{"formula": "Ti2Ta5", "sg": "I4/mmm", "xc": "r2SCAN", "volume [Å3/atom]": 17.9}
{"formula": "Ba₄PdO₆", "sg": "R3̄c", "xc": "HSE06", "calculated smallest direct band-gap energy Eg,dir [eV]": 2.90}
{"formula": "SrBe₃O₄", "sg": "P6̄2c", "xc": "r2SCAN", "bulk elastic modulus [GPa]": 148}
{"formula": "Er3CuGeS7", "sg": "P63", "xc": "r²SCAN+rVV10", "modulus of elasticity in shear [GPa]": 36, "modulus of elasticity [GPa]": 93}
{"formula": "KZnAs", "sg": "P63/mmc", "xc": "r²SCAN+rVV10", "formation energy [eV per atom]": -0.59}
{"formula": "Er₃Cu₂Ga₃", "sg": "Cmcm", "xc": "r2SCAN", "remark": "4f moments left out", "net magnetization [μ_B/atom]": 0.00}
{"formula": "Sr₂Rh₃Zn", "sg": "R3̄m", "xc": "r2SCAN", "modulus of elasticity in shear [GPa]": 37, "modulus of elasticity [GPa]": 98}
{"formula": "chalcopyrite BeSnP₂", "xc": "r²SCAN with independent particles and HSE06's gap, at long wavelengths", "long-wavelength birefringence in the independent-particle approximation": 0.123, "n(0) (IPA)": 3.08}
{"formula": "LaIrPdGe₂", "sg": "P4/nmm", "xc": "r2SCAN", "spread of SC gap Δ(k) over the FS, r2SCAN [%]": 37, "clean-limit coherence length (r2SCAN) [nm]": 157, "λL (clean limit, r2SCAN) [nm]": 59, "twice the first moment of the Eliashberg function α²F(ω) in r2SCAN [meV²]": 115, "α²F-weighted log-average phonon energy from r2SCAN [meV]": 9.5}
{"formula": "CaSnI4", "sg": "C2/m", "xc": "r²SCAN+rVV10", "lattice thermal conductivity along the most conductive direction at 300 K (BTE, r2SCAN) [W/(m K)]": 1.49}
{"formula": "gadolinium aluminate perovskite", "measured": "ordered moment = 6.1 μB (for Gd, below 0.83 of the Néel temperature, neutron diffraction)", "xc": "r2SCAN", "maximum on-site magnetic moment [μB]": 6.86, "spontaneous magnetization [T]": 0.00, "E(lowest non-FM order) − E(FM) [meV per magnetic atom]": -2}
{"formula": "Cs₇O₂I₃", "sg": "Cmmm", "xc": "HSE06", "calculated smallest direct band-gap energy Eg,dir [eV]": 1.98}
{"formula": "Zr₅Ge₂Te₄", "sg": "R3̄m", "xc": "r²SCAN+D4", "formation energy [eV per atom]": -0.98}
{"formula": "Sr₂Mo₃O₈", "sg": "P6₃mc", "xc": "r²SCAN+U", "net magnetization [μ_B/atom]": 0.00}
{"formula": "CdIn₄As₄Se", "sg": "R3m", "xc": "r²SCAN+rVV10", "modulus of elasticity in shear [GPa]": 25, "modulus of elasticity [GPa]": 67}
{"formula": "PaC", "sg": "Fm-3m", "xc": "the Boltzmann equation for a metal (r²SCAN, scaled by Ziman's formula, with PBEsol's spin-orbit correction)", "Ziman resistivity ρe-ph at T = 77 K (r²SCAN plus SOC correction, if any) [micro-ohm cm]": 1.87}
{"formula": "Ba5La3Te8", "sg": "R-3m", "xc": "r²SCAN+rVV10, with independent particles", "imaginary part of the film's refractive index at 365 nm": 0.78, "film refractive index at 365 nm": 2.85}
{"formula": "LaY₃Mn₄Si₄", "sg": "P4mm", "xc": "r2SCAN", "net magnetization [μ_B/atom]": 0.00}
{"formula": "Hg5Te4S", "sg": "P3m1", "case": "carriers: electrons", "xc": "HSE06 with spin-orbit coupling where it matters, over all directions", "electron effective mass m* [m0]": 0.45}
{"formula": "YPaTe₄", "sg": "R3̄m", "xc": "r²SCANh", "static εr": 25.5}
{"formula": "HfTaPt6", "sg": "P63/mmc", "xc": "r²SCAN, for the best-conducting or the mean polarisation", "remark": "above a zero of ε1 at 0.36 eV that is too damped to count", "lowest plasmon resonance energy (max-conductivity or avg. polarization) [eV]": 13.94}
{"formula": "Er5Al", "sg": "P-62m", "xc": "r²SCAN+rVV10", "remark": "4f moments left out; the magnetic order is undecided", "maximum on-site magnetic moment [μB]": 0.10, "spontaneous magnetization [T]": 0.05, "absolute spin polarisation at the Fermi level [%]": 15, "E(lowest non-FM order) − E(FM) [meV per magnetic atom]": 2}
{"formula": "Cs₂TlMoF₆", "sg": "Fm3̄m", "case": "(111) facet", "xc": "r²SCAN+U", "remark": "may be polar", "γ_surf [J m-2]": 0.43}
{"formula": "Ni₂Bi₃", "sg": "R3̄c", "xc": "r2SCAN", "modulus of elasticity in shear [GPa]": 34, "modulus of elasticity [GPa]": 90}